formula & system & method & remark & result \\
\hline
monoclinic ZrO₂ & Sc incorporated on the Zr sublattice neighboring an O-site vacancy, lowest-energy configuration for each charge state & r²SCAN & the supercell may bias an open shell's anisotropy; not checked against measurements & dE_f/dε for biaxial strain in the (001) plane, tension positive, q = 0 28 meV/%; strain derivative of the defect formation energy under uniaxial tension along [100], charge state 0 -8 meV/% \\
tetragonal rutile SnO₂ & Al incorporated on the Sn sublattice neighboring Ga incorporated on the Sn sublattice, lowest-energy configuration for each charge state & HSE06 & the supercell may bias an open shell's anisotropy; not checked against measurements & dE_f/dε_∥ ((001) biaxial strain, tension positive, charge state -1, EF = E_VBM) 110 meV/%; dE_f/dε (uniaxial stress ∥ [100], tensile ε > 0, q = -1, EF = E_VBM) 23 meV/% \\